{"compound": "indium gallium aluminum oxide In2GaAlO6", "space_group": "R3", "system": "+2.4% biaxial strain in the (0001) plane", "method": "PBE", "strain normal to the (0001) plane [%]": -1.702}